Computed values

Within r²SCAN+rVV10, CrSbS₃ (Pnma) (T = 300 K) is found to have a median free path (heat carriers) of 18 nm, a median speed (heat carriers) of 2.2 km/s and a median lifetime (heat carriers) of 9.7 ps. Within r²SCAN+U, MgZnNiTi₃O₉ (P3) is found to have a mean phonon frequency (Mg) of 316 cm-1, a mean phonon frequency (Zn) of 169 cm-1, a mean phonon frequency (Ni) of 213 cm-1, a mean phonon frequency (Ti) of 328 cm-1 and a mean phonon frequency (O) of 450 cm-1. Within r2SCAN, Cu2Sb (P4/nmm) is found to have a percent change of axes for 1 percent of volume (a) of 0.40 and a percent change of axes for 1 percent of volume (c) of 0.20. Within r2SCAN, Ag₂ZrTeO₆ (R3̄) is found to have a static dielectric constant of 21.8. Within r2SCAN, TiPd₂ (I4/mmm) is found to have a highest mode slope of 2.2 cm-1/GPa, a highest mode Gruneisen parameter of 1.80, a least Gruneisen parameter of modes from 50 cm-1 of 1.8 and a bulk modulus of 176 GPa. ordered W₀.₇₅Mo₀.₂₅ (Immm) was studied in r2SCAN (remark: without LO-TO splitting), where its highest zone-center phonon frequency equals 259 cm-1. Cu₂AlBSe₄ (I4̄) was studied in r2SCAN, where its electron Frohlich coupling equals 0.164, its electron polaron binding equals 7.1 meV, its electron polaron mass equals 0.17 m_e, its hole Frohlich coupling equals 0.347, its hole polaron binding equals 15 meV and its mean longitudinal polar phonon equals 43 meV. GeF₂ (P2₁2₁2₁) was studied in r²SCAN+rVV10 and r²SCAN, where its electron Frohlich coupling equals 5.52, its hole Frohlich coupling equals 7.96 and its mean longitudinal polar phonon equals 41 meV. Within r2SCAN, Ba₃MgRh₂O₉ (P6₃/mmc) (T = 600 K) is found to have a frequency below which heat is carried (50%) of 54 cm-1 and a frequency below which heat is carried (90%) of 202 cm-1. Within HSE06 + spin-orbit coupling, positive charge carriers (holes) in Cs₂LiAsO₄ (Cmc2₁) (remark: The holes are so heavy that they may hop rather than move in bands, which the calculation assumes) is found to have a Seebeck coefficient at 900 K (doping 1e+18 per cm³) of 864 μV/K, a Seebeck coefficient at 900 K (doping 1e+19 per cm³) of 666 μV/K, a Seebeck coefficient at 900 K (doping 1e+20 per cm³) of 467 μV/K and a Seebeck coefficient at 900 K (doping 1e+21 per cm³) of 270 μV/K. α-Fe₂O₃ (R3̄c) was studied in r²SCAN+U, where its rms displacement along one axis at 298 K (Fe) equals 0.063 Å and its rms displacement along one axis at 298 K (O) equals 0.070 Å. Holes in Cd4SiS6 (Cc) was studied in r²SCAN + spin-orbit coupling, where its highest power factor over relaxation time (300 K) equals 9.9 ×10¹⁰ W/(m K² s), its highest power factor over relaxation time (600 K) equals 25 ×10¹⁰ W/(m K² s) and its highest power factor over relaxation time (900 K) equals 34 ×10¹⁰ W/(m K² s). Within r2SCAN, Li₂B₂Se₅ (C2/c) is found to have an electronic permittivity of 6.51, an ionic permittivity of 2.87, a refractive index of 2.55, a birefringence of 0.329, a reflectance below the gap of 0.191 and an electronic polarisability of 25.9 Å³ per formula unit. Rb₂LiFeF₆ (Fm3̄m) was studied in r²SCAN+U, where its formation energy equals -2.98 eV/atom. Within r²SCAN + spin-orbit coupling, holes in hexagonal BiPO4 (P3121) is found to have a Seebeck coefficient at 900 K (doping 1e+18 per cm³) of 835 μV/K, a Seebeck coefficient at 900 K (doping 1e+19 per cm³) of 636 μV/K, a Seebeck coefficient at 900 K (doping 1e+20 per cm³) of 438 μV/K and a Seebeck coefficient at 900 K (doping 1e+21 per cm³) of 242 μV/K. Within r²SCAN + spin-orbit coupling, positive charge carriers (holes) in Y₂AgAuO₄ (P6̄m2) is found to have a Seebeck coefficient at 600 K (doping 1e+18 per cm³) of 768 μV/K, a Seebeck coefficient at 600 K (doping 1e+19 per cm³) of 570 μV/K, a Seebeck coefficient at 600 K (doping 1e+20 per cm³) of 371 μV/K and a Seebeck coefficient at 600 K (doping 1e+21 per cm³) of 168 μV/K.